Computed values

crystal  case  method  remark  binding energy Eb of the carbon 1s level with respect to the vacuum level of the surface without adsorbates (calibrated to one measured line) [eV]
a-Al₂O₃ (7.2 OH/nm²)  C atom (bonded to 3 H and C; one of 2 alike) of intact adsorbed Hf(MeCp)2Me(OMe), coverage 0.45 per nm²  HSE06 ΔSCF on r²SCAN+rVV10 geometries  its lab check passed, but had no case like this; one small patch, and a learned potential made the glass; the surface is metastable, as it has a lower form; a bond of the surface opens  290.04